Relaxed structures from a DFT study of interstitial Ni at the perfect basal screw dislocation in GaN (P63mc)

They can include metastable forms and reference structures, such as a clean host or a free molecule. Learned potentials proposed many of the starting structures, and made any amorphous part.

The defect in the dipole's cell (Ga288N288Ni, charge +1, net moment 1 μB), relaxed in r2SCAN:
577
Lattice="16.6421 -15.5336 1.5917 16.5744 15.5336 -1.592 0 0 12.7345" pbc="T T T"
N 23.265 7.457 -0.672
Ga 10.364 8.081 -0.64
N 12.204 7.448 -0.481
Ga 21.428 8.102 -0.51
N 21.436 10.051 -0.488
Ga 12.215 10.654 -0.494
N 21.424 4.875 -0.411
Ga 12.218 5.496 -0.425
N 17.74 7.455 -0.409
Ga 15.9 8.087 -0.402
N 15.904 10.037 -0.4
Ga 17.741 10.679 -0.394
Ga 21.391 2.929 -0.279
N 15.905 4.86 -0.322
Ga 17.738 5.507 -0.333
N 17.737 12.629 -0.314
Ga 15.9 13.262 -0.289
N 12.204 2.262 -0.195
N 17.725 2.27 -0.161
Ga 15.889 2.912 -0.162
N 15.919 -0.323 0.114
N 21.393 -0.332 0.104
Ga 17.741 0.322 0.069
Ga 23.189 0.33 0.089
Ga 12.24 0.317 0.172
N 3.861 2.276 0.216
Ga 15.923 -2.272 0.282
Ga 29.732 2.902 0.262
N 12.244 -2.92 0.387
Ga 21.439 -2.286 0.36
N 10.431 -0.322 0.376
Ga 12.241 -4.866 0.498
Ga 10.413 -2.265 0.536
Ga 23.292 -4.885 0.612
N 23.272 -2.938 0.551
N 25.993 2.368 0.572
Ga 7.609 2.903 0.557
N 7.612 4.854 0.604
N 10.402 -5.5 0.67
Ga 26.045 5.483 0.695
N 27.007 -5.492 0.92
Ga 6.701 -4.841 0.95
N 9.429 7.445 0.937
Ga 24.201 8.096 0.901
N 6.692 -2.888 0.973
Ga 27.021 -2.302 1.026
N 27.051 -0.379 0.959
Ga 24.159 2.973 1.045
N 24.188 4.898 1.005
Ga 9.442 5.489 0.955
N 20.501 7.466 1.095
Ga 13.137 8.08 1.117
N 13.141 10.029 1.104
Ga 20.505 10.687 1.119
N 28.852 -2.933 1.207
Ga 4.857 -2.266 1.183
N 9.392 2.249 1.235
N 13.147 4.858 1.189
Ga 20.494 5.521 1.18
N 14.977 7.449 1.188
Ga 18.66 8.097 1.176
N 18.666 10.046 1.189
Ga 14.979 10.672 1.191
Ga 6.647 0.353 1.324
N 18.662 4.87 1.265
Ga 14.982 5.499 1.256
N 14.973 12.624 1.285
Ga 18.662 13.269 1.285
N 4.842 -0.317 1.401
Ga 28.797 0.32 1.422
N 14.969 2.268 1.445
N 20.472 2.275 1.358
Ga 13.135 2.91 1.387
Ga 18.638 2.922 1.409
N 32.537 -0.322 1.481
Ga 1.15 0.327 1.498
Ni 25.523 0.71 1.464
N 18.66 -0.322 1.687
Ga 14.996 0.319 1.692
Ga 20.468 0.334 1.658
N 14.992 -13.268 1.761
Ga 18.68 -12.614 1.77
N 24.048 -0.395 1.806
N 13.174 -0.324 1.779
Ga 4.795 2.926 1.845
N 18.694 -10.664 1.924
Ga 15.007 -10.036 1.949
N 15.005 -2.912 1.892
Ga 18.678 -2.273 1.875
N 28.784 2.258 1.854
N 13.168 -10.684 2.038
Ga 20.531 -10.025 1.999
N 15.002 -8.086 2.004
Ga 18.688 -7.444 2.005
N 18.69 -5.493 1.984
Ga 15.004 -4.862 1.991
Ga 20.528 -4.864 2.041
N 20.52 -2.908 1.961
Ga 13.168 -2.273 1.95
Ga 9.446 0.32 1.958
N 6.592 2.246 2.025
N 20.528 -8.076 2.084
Ga 13.163 -7.449 2.081
N 13.168 -5.501 2.083
Ga 26.985 2.945 2.136
N 24.241 -5.489 2.236
N 9.463 -2.903 2.17
Ga 24.215 -2.296 2.153
Ga 6.661 5.488 2.184
N 9.461 -8.095 2.27
Ga 24.235 -7.451 2.282
Ga 9.471 -4.851 2.272
N 26.984 4.882 2.276
N 7.634 -5.486 2.519
Ga 26.077 -4.849 2.501
N 23.263 7.474 2.518
Ga 10.366 8.081 2.54
N 26.06 -2.872 2.595
Ga 7.641 -2.251 2.553
N 10.388 4.851 2.586
Ga 23.252 5.535 2.607
N 12.206 7.448 2.7
Ga 21.425 8.109 2.674
N 21.434 10.056 2.695
Ga 12.219 10.66 2.69
N 3.924 -2.897 2.773
Ga 29.781 -2.272 2.824
N 7.69 -0.307 2.764
N 23.2 2.296 2.767
Ga 10.377 2.906 2.824
N 21.418 4.891 2.776
Ga 12.219 5.496 2.757
N 17.741 7.457 2.775
Ga 15.9 8.089 2.78
N 15.904 10.039 2.779
Ga 17.742 10.681 2.789
Ga 21.373 2.952 2.917
N 15.906 4.861 2.861
Ga 17.739 5.509 2.852
N 17.739 12.631 2.868
Ga 15.903 13.265 2.892
N 29.752 -0.318 3.007
Ga 3.905 0.341 3.039
N 12.204 2.261 2.988
N 17.728 2.273 3.027
Ga 15.891 2.913 3.022
N 2.081 -0.315 3.06
Ga 31.599 0.32 3.079
Ga 23.115 0.396 3.241
N 17.754 -13.26 3.339
N 15.923 -0.32 3.302
N 21.374 -0.324 3.315
Ga 17.746 0.326 3.263
Ga 15.923 -12.62 3.362
Ga 12.239 0.317 3.356
N 3.86 2.276 3.397
Ga 29.745 2.921 3.439
N 15.932 -10.672 3.526
Ga 17.769 -10.028 3.52
N 17.763 -2.906 3.479
Ga 15.923 -2.27 3.467
N 21.461 -10.657 3.592
N 17.766 -8.078 3.592
Ga 15.926 -7.445 3.593
N 15.929 -5.495 3.585
Ga 17.765 -4.858 3.567
N 12.244 -2.918 3.57
Ga 21.441 -2.279 3.552
N 10.43 -0.322 3.559
Ga 12.247 -10.022 3.654
N 12.236 -8.078 3.685
Ga 21.46 -7.447 3.686
N 21.463 -5.49 3.652
Ga 12.241 -4.864 3.68
Ga 10.412 -2.265 3.719
Ga 25.829 0.47 3.678
Ga 7.609 2.902 3.739
Ga 10.394 -7.444 3.844
Ga 23.299 -4.856 3.804
N 23.287 -2.889 3.757
N 25.976 2.392 3.807
N 7.611 4.853 3.785
N 23.299 -8.089 3.852
N 10.401 -5.495 3.853
Ga 26.04 5.521 3.89
N 27.015 -5.493 4.1
Ga 6.7 -4.839 4.132
Ga 9.442 5.487 4.136
N 9.429 7.442 4.116
Ga 24.197 8.108 4.092
N 6.691 -2.886 4.155
N 24.193 4.911 4.193
Ga 27.049 -2.277 4.251
Ga 24.157 2.985 4.28
N 20.502 7.47 4.282
Ga 13.14 8.078 4.298
N 13.147 10.028 4.283
Ga 20.505 10.688 4.304
N 28.867 -2.922 4.393
Ga 4.856 -2.266 4.365
N 9.392 2.249 4.418
N 13.148 4.856 4.371
Ga 14.983 5.498 4.439
Ga 20.494 5.526 4.373
N 14.979 7.449 4.371
Ga 18.66 8.098 4.361
N 18.667 10.047 4.372
Ga 14.986 10.669 4.374
Ga 6.646 0.353 4.506
N 18.664 4.873 4.45
N 14.991 12.618 4.47
Ga 18.664 13.269 4.468
N 4.84 -0.316 4.582
N 14.969 2.268 4.629
N 20.474 2.283 4.552
Ga 13.134 2.909 4.57
Ga 18.64 2.925 4.599
N 27.158 -0.352 4.673
N 32.538 -0.318 4.651
Ga 1.153 0.328 4.674
Ga 28.929 0.344 4.669
N 14.995 -13.266 4.943
Ga 18.68 -12.612 4.95
N 18.675 -0.317 4.882
Ga 14.995 0.32 4.877
Ga 20.486 0.346 4.878
N 13.174 -0.324 4.963
N 24.397 -0.263 5.012
N 28.817 2.283 5.041
Ga 4.794 2.925 5.027
N 18.694 -10.662 5.105
Ga 15.013 -10.029 5.131
N 15.005 -2.91 5.076
N 20.523 -2.901 5.149
Ga 13.167 -2.272 5.134
Ga 18.681 -2.269 5.062
Ga 9.445 0.32 5.142
N 13.175 -10.669 5.219
Ga 20.531 -10.023 5.181
N 15.004 -8.08 5.188
Ga 18.69 -7.442 5.187
N 18.693 -5.49 5.167
Ga 15.005 -4.859 5.175
Ga 20.53 -4.858 5.227
N 6.591 2.246 5.207
N 20.53 -8.073 5.265
Ga 13.167 -7.44 5.266
N 13.168 -5.495 5.268
Ga 24.271 -2.263 5.331
Ga 27.014 2.979 5.327
N 24.243 -5.496 5.414
N 9.463 -2.901 5.354
Ga 6.66 5.483 5.365
N 9.459 -8.069 5.459
Ga 24.233 -7.456 5.463
Ga 9.471 -4.848 5.457
N 26.992 4.899 5.456
N 7.631 -5.476 5.706
Ga 26.081 -4.872 5.681
Ga 7.641 -2.25 5.737
N 23.265 7.47 5.708
Ga 10.37 8.068 5.722
N 26.074 -2.914 5.777
N 10.387 4.85 5.769
Ga 23.261 5.529 5.801
N 7.688 -0.307 5.947
N 23.216 2.278 5.94
Ga 12.22 5.492 5.94
N 12.21 7.442 5.882
Ga 21.426 8.108 5.862
N 21.434 10.056 5.88
Ga 12.225 10.647 5.872
N 3.925 -2.896 5.957
Ga 29.804 -2.276 6.017
Ga 10.376 2.905 6.007
N 15.906 4.861 6.044
N 21.428 4.885 5.962
Ga 17.739 5.508 6.037
N 17.742 7.456 5.959
Ga 15.902 8.085 5.964
N 15.908 10.034 5.963
Ga 17.746 10.679 5.974
Ga 21.396 2.941 6.108
N 17.748 12.628 6.053
Ga 15.914 13.26 6.08
N 2.082 -0.315 6.24
N 29.84 -0.327 6.228
Ga 3.906 0.341 6.221
N 12.203 2.261 6.172
N 17.725 2.273 6.211
Ga 15.89 2.913 6.206
Ga 26.165 0.346 6.276
Ga 31.653 0.323 6.282
Ga 17.747 0.327 6.449
N 17.758 -13.26 6.521
Ga 15.93 -12.618 6.544
N 15.924 -0.32 6.486
N 21.488 -0.314 6.483
Ga 12.238 0.317 6.539
Ga 23.285 0.38 6.477
N 3.861 2.276 6.581
Ga 29.767 2.92 6.632
N 15.935 -10.669 6.708
Ga 17.772 -10.027 6.703
Ga 17.766 -4.857 6.75
N 17.762 -2.907 6.661
Ga 15.923 -2.27 6.651
Ga 21.465 -2.272 6.728
N 10.429 -0.322 6.743
N 21.459 -10.658 6.773
Ga 12.26 -10.015 6.838
N 17.767 -8.077 6.774
Ga 15.928 -7.443 6.777
N 15.929 -5.494 6.769
N 21.469 -5.489 6.832
N 12.243 -2.917 6.755
N 12.239 -8.073 6.869
Ga 21.462 -7.447 6.868
Ga 12.242 -4.862 6.866
N 23.307 -2.879 6.913
Ga 10.412 -2.265 6.904
N 26.019 2.241 6.883
Ga 7.608 2.901 6.923
N 23.298 -8.096 7.032
Ga 10.397 -7.437 7.033
N 10.402 -5.489 7.039
Ga 23.306 -4.852 6.976
N 7.61 4.852 6.969
Ga 26.046 5.517 7.076
N 27.022 -5.512 7.279
Ga 6.699 -4.835 7.319
N 6.691 -2.884 7.341
Ga 9.442 5.483 7.321
N 9.43 7.439 7.301
Ga 24.199 8.107 7.278
Ga 27.053 -2.314 7.415
Ga 24.208 2.92 7.442
N 24.216 4.863 7.373
N 20.502 7.465 7.466
Ga 13.141 8.07 7.482
Ga 18.661 8.096 7.546
N 13.151 10.017 7.467
Ga 20.506 10.686 7.489
N 28.878 -2.938 7.574
Ga 4.856 -2.265 7.551
N 9.391 2.249 7.602
N 13.147 4.856 7.556
N 18.666 4.869 7.634
Ga 14.983 5.496 7.623
Ga 20.497 5.52 7.556
N 14.981 7.445 7.555
N 18.667 10.044 7.558
Ga 14.988 10.663 7.558
N 27.139 -0.382 7.695
Ga 6.646 0.353 7.69
N 20.476 2.271 7.726
N 14.997 12.611 7.652
Ga 18.666 13.267 7.656
N 4.84 -0.315 7.767
Ga 28.927 0.31 7.844
N 14.967 2.267 7.812
Ga 13.133 2.909 7.754
Ga 18.645 2.92 7.78
N 32.568 -0.324 7.851
Ga 1.172 0.328 7.865
Ga 20.52 0.333 8.037
N 15.016 -13.264 8.131
Ga 18.681 -12.613 8.133
N 13.172 -0.324 8.146
N 18.696 -0.319 8.051
Ga 14.993 0.319 8.059
Ga 18.687 -2.272 8.239
N 24.342 -0.313 8.24
N 28.824 2.254 8.215
Ga 4.794 2.924 8.211
N 18.694 -10.663 8.289
Ga 15.019 -10.029 8.317
N 18.693 -5.492 8.349
N 15.004 -2.912 8.259
N 20.528 -2.906 8.317
Ga 13.167 -2.272 8.319
Ga 9.444 0.321 8.326
N 13.181 -10.671 8.405
Ga 20.532 -10.025 8.363
N 15.006 -8.081 8.372
N 20.53 -8.076 8.445
Ga 18.69 -7.443 8.37
Ga 15.005 -4.861 8.359
Ga 20.531 -4.862 8.405
N 6.591 2.246 8.392
Ga 13.167 -7.444 8.454
N 13.168 -5.498 8.454
N 9.462 -2.9 8.539
Ga 24.255 -2.276 8.519
Ga 27.007 2.909 8.465
N 9.46 -8.075 8.644
Ga 24.23 -7.467 8.642
N 24.236 -5.511 8.589
Ga 9.472 -4.848 8.643
N 26.989 4.845 8.622
Ga 6.66 5.481 8.551
N 7.632 -5.478 8.89
Ga 26.074 -4.9 8.852
N 26.06 -2.954 8.927
Ga 7.641 -2.249 8.922
N 23.268 7.45 8.885
Ga 10.367 8.068 8.908
N 10.387 4.849 8.954
Ga 23.269 5.502 8.974
Ga 21.43 8.1 9.044
N 3.927 -2.898 9.143
N 7.688 -0.306 9.132
N 23.21 2.245 9.108
N 21.43 4.874 9.143
Ga 12.22 5.492 9.125
N 12.209 7.443 9.067
N 17.741 7.454 9.143
Ga 15.901 8.084 9.149
N 21.437 10.049 9.064
Ga 12.229 10.631 9.056
Ga 29.81 -2.292 9.198
Ga 26.069 0.303 9.169
Ga 10.376 2.905 9.191
N 15.906 4.859 9.228
Ga 17.739 5.506 9.219
N 15.906 10.033 9.151
Ga 17.744 10.677 9.158
N 17.743 12.627 9.239
Ga 21.4 2.928 9.282
Ga 15.908 13.259 9.267
N 2.089 -0.317 9.434
N 29.845 -0.345 9.4
Ga 3.91 0.341 9.41
N 12.203 2.262 9.356
N 17.725 2.269 9.389
Ga 15.89 2.911 9.388
Ga 31.652 0.318 9.464
Ga 17.75 0.322 9.618
N 17.765 -13.26 9.708
Ga 15.937 -12.617 9.735
N 15.925 -0.322 9.663
N 21.447 -0.33 9.671
Ga 12.238 0.317 9.723
Ga 23.245 0.335 9.666
N 17.764 -2.909 9.839
Ga 15.924 -2.272 9.832
N 3.863 2.276 9.768
Ga 29.754 2.904 9.816
N 15.937 -10.67 9.895
Ga 17.774 -10.028 9.889
Ga 17.766 -4.86 9.932
N 12.243 -2.919 9.938
Ga 21.448 -2.286 9.909
N 10.429 -0.322 9.927
N 21.459 -10.659 9.957
Ga 12.253 -10.035 10.022
N 17.768 -8.079 9.958
Ga 15.928 -7.446 9.962
N 15.929 -5.497 9.952
N 21.458 -5.503 10.015
N 25.999 2.189 10.033
N 12.235 -8.088 10.054
Ga 21.457 -7.456 10.052
Ga 12.242 -4.864 10.051
N 23.281 -2.924 10.083
Ga 10.412 -2.265 10.088
Ga 7.608 2.903 10.108
N 23.297 -8.097 10.217
Ga 10.398 -7.443 10.219
N 10.402 -5.495 10.223
Ga 23.296 -4.881 10.153
N 7.611 4.854 10.155
Ga 26.046 5.485 10.251
N 27.017 -5.51 10.466
Ga 6.7 -4.837 10.503
N 6.692 -2.886 10.525
Ga 27.055 -2.383 10.528
Ga 9.443 5.485 10.507
N 9.43 7.441 10.488
Ga 24.202 8.096 10.454
N 27.129 -0.443 10.6
Ga 24.205 2.894 10.602
N 24.211 4.844 10.554
N 20.501 7.461 10.647
Ga 4.857 -2.266 10.736
N 13.147 4.857 10.741
Ga 20.496 5.515 10.733
N 14.979 7.446 10.74
Ga 13.139 8.072 10.67
Ga 18.661 8.095 10.728
N 13.145 10.019 10.66
N 18.667 10.044 10.742
Ga 14.982 10.665 10.743
Ga 20.506 10.684 10.671
N 28.882 -2.96 10.752
N 9.392 2.249 10.787
N 18.663 4.868 10.816
Ga 14.982 5.496 10.807
N 14.98 12.614 10.837
Ga 18.663 13.268 10.839
Ga 6.648 0.353 10.876
N 20.469 2.269 10.903
Ga 13.134 2.909 10.938
N 4.842 -0.316 10.954
N 32.557 -0.326 11.04
Ga 28.891 0.291 10.989
N 14.968 2.267 10.995
Ga 18.64 2.919 10.96
Ga 1.163 0.327 11.052
N 18.669 -0.324 11.232
Ga 14.995 0.318 11.24
Ga 20.483 0.329 11.211
N 15.01 -13.268 11.314
Ga 18.683 -12.614 11.322
N 13.174 -0.325 11.328
N 15.005 -2.914 11.442
Ga 18.681 -2.275 11.422
N 24.244 -0.379 11.387
N 28.801 2.23 11.393
Ga 4.795 2.926 11.397
N 18.694 -10.664 11.475
Ga 15.013 -10.035 11.502
Ga 20.531 -10.028 11.549
N 18.69 -5.495 11.534
Ga 15.004 -4.863 11.542
N 20.52 -2.915 11.503
Ga 13.168 -2.273 11.501
Ga 9.446 0.321 11.51
N 13.176 -10.685 11.59
N 15.003 -8.086 11.555
N 20.528 -8.08 11.632
Ga 13.163 -7.452 11.638
Ga 18.689 -7.446 11.555
N 13.168 -5.504 11.637
Ga 20.528 -4.869 11.59
N 6.592 2.246 11.577
Ga 26.974 2.856 11.646
N 9.463 -2.902 11.723
Ga 24.201 -2.342 11.693
Ga 6.661 5.486 11.737
N 9.461 -8.097 11.823
Ga 24.232 -7.465 11.828
N 24.235 -5.508 11.776
Ga 9.472 -4.85 11.826
N 26.981 4.818 11.801
Ga 26.072 -4.881 12.04
N 7.634 -5.486 12.071
N 26.052 -2.915 12.1
Ga 7.642 -2.25 12.106
Ga 26.051 -0.05 12.05
N 10.387 4.85 12.139
Ga 23.26 5.512 12.144
N 3.925 -2.899 12.326
N 7.69 -0.307 12.316
N 23.205 2.248 12.287
Ga 29.787 -2.287 12.382
Ga 10.377 2.906 12.376
N 2.084 -0.317 12.618
N 29.798 -0.34 12.572
Ga 3.906 0.341 12.594
Ga 31.615 0.316 12.642
N 17.759 -13.261 12.893
Ga 15.929 -12.622 12.92
N 17.763 -2.91 13.026
N 15.933 -10.673 13.08
N 21.461 -10.657 13.143
Ga 17.77 -10.029 13.073
N 17.766 -8.079 13.143
Ga 15.926 -7.447 13.145
N 15.928 -5.498 13.136
Ga 17.765 -4.861 13.116
Ga 12.239 -10.048 13.203
N 12.232 -8.096 13.237
Ga 21.456 -7.457 13.237
N 21.454 -5.505 13.201
N 23.299 -8.09 13.405
Ga 10.395 -7.45 13.398
